{"compound": "Hf2Ti2CN3", "space_group": "Pmmm", "method": "r2SCAN", "formation enthalpy [eV per atom]": -1.72}
{"compound": "Zn8AgAu", "space_group": "P2/m", "system": "same cell size and shape as Ni8AgAu", "method": "PBEsol", "density of electronic states g(E) within roughly 0.2 eV on either side of the Fermi level [states/eV per atom]": 0.253}
{"compound": "Cd2Mg5O7", "space_group": "R3m", "method": "PBEsol", "effective mass of electrons [m0]": 0.29}
{"compound": "CoNi3", "space_group": "P4/mmm", "method": "r2SCAN", "length of lattice vector a [angstrom]": 2.447, "c lattice constant [angstrom]": 7.046, "density [g cm⁻³]": 9.252, "mean nearest-neighbor separation [angstrom]": 2.447, "mean bond length at the Ni site for 12-fold coordination [angstrom]": 2.461}
{"compound": "Bi2SiO5", "space_group": "Cmc21", "system": "-1.5% biaxial strain in the (100) plane", "method": "HISS", "calculated E_gap [eV]": 4.79}
{"compound": "Nb2AuB2", "space_group": "Cmmm", "method": "PET-OMAD-S (machine-learned potential)", "formation enthalpy [eV per atom]": -0.61}
{"compound": "CdSnF6", "space_group": "Fm-3m", "system": "same cell size and shape as CaSnF6", "method": "HSE06+BSE", "electron–hole binding energy of the lowest direct excitonic state [eV]": 1.437, "refractive index at λ = 589 nm from the Bethe–Salpeter equation": 1.500}
{"compound": "SrLaAl2Si2", "space_group": "P-3m1", "method": "TM", "volume [Å^3/atom]": 23.1}
{"compound": "CsSnGaCl6", "space_group": "P312", "method": "PBEsol", "remark": "without LO-TO splitting", "top zone-centre optical mode [cm-1]": 268}
{"compound": "Sc2GeS", "space_group": "P63/mmc", "method": "MACE-MPA-0 (machine-learned potential)", "Voigt–Reuss–Hill shear modulus [GPa]": 36.99, "aggregate Young's modulus Y (VRH) [GPa]": 94.12, "elastic constant C11 [GPa]": 91.57, "elastic constant C12 [GPa]": 41.36, "elastic constant C13 [GPa]": 57.07, "elastic constant C33 [GPa]": 155.6}
{"compound": "full-Heusler TaRu2Al", "method": "PET-OMAD-S (machine-learned potential)", "aggregate compressional wave velocity VP [km s⁻¹]": 5.905, "speed of sound (shear waves, polycrystal) [km s⁻¹]": 3.345, "elastic Debye temperature θD [K]": 456.1}
{"compound": "In2GaAlSb4", "space_group": "I-4", "method": "LDA", "calculated direct gap Eg,dir [eV]": 0.267}
{"compound": "K2TeSOF4", "space_group": "Cm", "method": "r²SCAN+D4", "effective mass of electrons [m0]": 1.02}
{"compound": "Sr2PdCuN", "space_group": "P4/mmm", "method": "HSE12", "lowest ω_opt(Γ) (< 0 if imaginary) [cm-1]": 53.64}
{"compound": "ZrRuFeSi", "space_group": "F-43m", "method": "r2SCAN", "remark": "doubtful", "effective mass of electrons [m0]": 0.72}
{"compound": "Rb2HfCl2I4", "space_group": "C2/m", "method": "r²SCAN+SOC", "remark": "doubtful", "hole effective mass (harmonic mean over directions) [m0]": 1.494}